Simulation summary

rutile O$_2$Sn in P4$_2$/mnm, N at the O position (N$_{\mathrm{O}}$), charge +3, spin 1, about C1 symmetry, nucleus: Sn with 5 O at 1.97 to 2.07 Å, 2.56 Å from the atom with the most spin by DFT-HSE06 (remark: this charge is never the stable one; the isotropic part lacks core polarization) => principal ¹¹⁹Sn hyperfine coupling constant of smallest magnitude 71.4 MHz, intermediate-magnitude principal component of the tin-119 hyperfine interaction 87.8 MHz, tin-119 hyperfine tensor eigenvalue with the largest absolute value 88.3 MHz
InGaZnO4 in P2/m, N on O's site next to Sn on Ga's site, Ga and Zn ordered in rows, charge +1, spin 1/2, on the O site with 2 Ga and 2 Zn at a mean 2.03 Å, about C1 symmetry, nucleus: Sn with 4 O at 1.96 to 2.14 Å and 1 N at 2.03 Å, part of the defect, 2.03 Å from the atom with the most spin by DFT-HSE06 (remark: the isotropic part lacks core polarization) => principal ¹¹⁹Sn hyperfine coupling constant of smallest magnitude 384 MHz, intermediate-magnitude principal component of the tin-119 hyperfine interaction 389 MHz, tin-119 hyperfine tensor eigenvalue with the largest absolute value 419 MHz
low quartz (O$_2$Si), vacancy-Sn pair (v$_{\mathrm{O}}$–Sn$_{\mathrm{Si}}$), charge -1, spin 1/2, about C1 symmetry, nucleus: Sn with 3 O at 2.02 to 2.04 Å, part of the defect and with the most spin by DFT-HSE06 (remark: the isotropic part lacks core polarization) => principal ¹¹⁹Sn hyperfine coupling constant of smallest magnitude -7886 MHz, intermediate-magnitude principal component of the tin-119 hyperfine interaction -7964 MHz, tin-119 hyperfine tensor eigenvalue with the largest absolute value -8581 MHz